Calculated properties

PBEsol ΔSCF on r²SCAN+rVV10 geometries gives a C atom (bonded to 3 H and C) of intact adsorbed butanal on bare Ru(0001) (coverage 0.99 per nm²) (remark: not checked against measurements; the hole is probably overscreened in this small cell; a charge-transfer final state, so the main line may lie higher) a core-level C 1s binding-energy shift (relative to C bonded to 3 H and C in gaseous butanal, after adding the adsorbate-free surface's work function) of -0.82 eV.